Computed values

Q: What does r²SCAN give for PdY₃ in No. 62?
A: The E_form is -0.48 eV/atom.

Task: estimate the r²SCAN+rVV10 result for CdPbI₃ in No. 162.
Answer: E_form -0.54 eV/atom

Q: What does r²SCAN give for Co₆YP₄ in No. 187 (without spin polarization)?
A: The E_form is -0.67 eV/atom.

Q: What does GGA-PBEsol give for ZrScF₇ in No. 102?
A: The E_form is -3.82 eV/atom.

Task: estimate the r²SCAN+rVV10 result for HfAu2 in I4/mmm.
Answer: E_form -0.61 eV/atom

Task: estimate the r²SCAN result for AcSi₂P₂N₇ in No. 31.
Answer: E_form -1.23 eV/atom

Q: What does r²SCAN give for Sn₂Ni₃Mn₂ in No. 115?
A: The E_form is -0.23 eV/atom.

Q: What does r²SCAN+rVV10 give for Rb2TeI6 in Fm-3m?
A: The E_form is -0.88 eV/atom.

Q: What does r²SCAN give for NbSr₃LiO₆ in No. 167?
A: The E_form is -3.01 eV/atom.

Q: What does r²SCAN+rVV10 give for La₄AsO₄I in No. 65?
A: The E_form is -3.16 eV/atom.

Task: estimate the r²SCAN result for Cs3C8 in R-3m.
Answer: E_form -0.05 eV/atom

Q: What does GGA-PBE give for Au₂Ca₃ in No. 148?
A: The E_form is -0.72 eV/atom.

Q: What does r²SCAN give for PtLi₂Sb in No. 216?
A: The E_form is -0.73 eV/atom.

Task: estimate the r²SCAN+rVV10 result for SnSr₃Se₄ in No. 214.
Answer: E_form -1.87 eV/atom

Q: What does r²SCAN give for Ru₂Nb₂Sb₂H in No. 8 (without spin polarization)?
A: The E_form is -0.30 eV/atom.

Task: estimate the r²SCAN result for IrMg₂H₇ in No. 166.
Answer: E_form -0.18 eV/atom

Task: estimate the r²SCAN result for NdScTe3 in Cmcm.
Answer: E_form -1.59 eV/atom

Task: estimate the GGA-PBE result for Ac₃La in No. 221.
Answer: E_form 0.01 eV/atom

Task: estimate the r²SCAN result for LaFe2Ge2 in I4/mmm.
Answer: E_form -0.44 eV/atom

Q: What does r²SCAN give for GaYSr₃O₆ in No. 167?
A: The E_form is -3.01 eV/atom.

Task: estimate the r²SCAN result for CsBa₃N₃Te₃ in No. 10.
Answer: E_form -1.33 eV/atom

Task: estimate the r²SCAN result for Ni₂YSi₂ in No. 139.
Answer: E_form -0.87 eV/atom

Q: What does r²SCAN+rVV10 give for LiRuGa2 in Fm-3m?
A: The E_form is -0.35 eV/atom.

Q: What does r²SCAN+rVV10 give for BeCuBr₃ in No. 136?
A: The E_form is -0.80 eV/atom.

Task: estimate the r²SCAN result for Al₂Ga₂Er in No. 139.
Answer: E_form -0.40 eV/atom

Task: estimate the r²SCAN+rVV10 result for YHSe in No. 187.
Answer: E_form -1.69 eV/atom

Task: estimate the vdW-DF3-opt2 result for CsAsO3 in R-3.
Answer: E_form -1.52 eV/atom

Task: estimate the GGA-PBE result for Mo₂BaP₂ in No. 139.
Answer: E_form -0.68 eV/atom

Task: estimate the r²SCAN result for PbPt₂Y₂ in No. 127.
Answer: E_form -1.14 eV/atom

Q: What does r²SCAN give for Ru₂DyCP in No. 63?
A: The E_form is -0.80 eV/atom.

Task: estimate the r²SCAN+rVV10 result for MgH₂F₄ in No. 148.
Answer: E_form -2.60 eV/atom

Q: What does GGA-PBE give for Th₅GeS₄ in No. 139?
A: The E_form is -1.63 eV/atom.